First-principles data

amorphous In-Ga-Zn-O (In:Ga:Zn = 4:1:1), In atom (bonded to 5 O; 3.78 Å from the defect) at an O vacancy (charge +2; the missing O was bonded to 3 In and 1 Zn; nearest metals In at 2.3 Å, In at 2.4 Å, In at 2.4 Å, Zn at 2.7 Å and Ga at 3.6 Å) by LAK on r²SCAN geometries (remark: such values missed their lab check, which had only other elements; a learned potential made the glass; includes a lasting rearrangement of the glass) → ¹¹⁵In C_Q 290 MHz